Within PBEsol, Li1 Mg1 O3 Tl1 (Imm2, No. 44) is found to have a m_e* of 0.23 m₀.